First-principles data

barium iron arsenide (BaFe2As2), thin film exposing the (101) face, thickness ~8 Å, Bi replacing the outermost As atoms by DFT-LDA (remark: doubtful: the cells may be in different spin or electronic states, so their differences needn't come from the stated change) → D(E) averaged from about 0.2 eV below to about 0.2 eV above E_F 0.730 states/eV per atom, spin polarisation near the Fermi level -30.11 %, largest local spin magnetic moment μ_spin 2.386 μ_B